Computed values

| compound | symmetry | method | volume [Å³/atom] |
|---|---|---|---|
| Ba$_{4}$SnP | P4/mmm | r2SCAN | 43 |
| Ag2Al2SeS3 | C2 | r2SCAN | 22 |
| TiNbO$_{4}$ | Pmma | MACE-MPA-0 (machine-learned potential) | 19 |
| Sc$_{3}$NiAl$_{3}$Si$_{2}$ | P$\bar{6}$2m | r2SCAN | 16 |
| Be2MgZnGe4N8 | Pm | SevenNet-0 (machine-learned potential) | 11 |
| Ag4Cu | P4/mmm | r2SCAN+rVV10 | 16 |
| Sr$_{4}$TeSeH$_{4}$ | P2/m | HSE06 | 22 |
| Nb$_{4}$Cr$_{3}$ | P6/mmm | HSE06 | 15 |
| Y$_{3}$Al$_{2}$S$_{6}$ | C2/m | PBEsol | 20 |
| In3Ga2PAs4 | Imm2 | PBEsol | 25 |
| Mo$_{3}$Se$_{2}$S$_{2}$Te$_{2}$ | Cm | rVV10 | 22 |
| Cd$_{6}$S$_{5}$Te | C2 | r2SCAN | 27 |
| Ag2Au2GeSb3 | P4/mmm | PET-OMat-S (machine-learned potential) | 23 |
| Ta$_{3}$Se$_{12}$I | P4/mnc | PBEsol | 26 |
| NdCo2As2 | I4/mmm | r2SCAN | 16 |
| BaSrZnAl | R3m | PBEsol | 36 |